PET-OMat-S (machine-learned potential) run on Zr2VIr3Si3 (space group Amm2, #38) finished: modulus of rigidity (Hill average) = 94.28 GPa, modulus of elasticity (Hill average) = 244.2 GPa
PBE0@PBE run on dicalcium silicide (space group Fm-3m, #225) finished: computed lowest direct bandgap = 1.770 eV [expt.: Ca2Si (Pnma): band gap 0.9 eV (298 K, from conductivity slope or optical absorption edge, not stated which)]
DFT (r2SCAN) run on Cr3Te (space group Fm-3m, #225) (remark: doubtful) finished: average Fermi velocity = 2.756 10⁵ m/s
rSCAN run on Mg4CdS5 (space group I-4m2, #119) finished: average electron effective mass = 0.28 mₑ